DFT results

1. KNaBeGeCl6 [#146], -2% biaxial strain in the (0001) plane: DD-r2SCANH computed electronic band gap 7.14 eV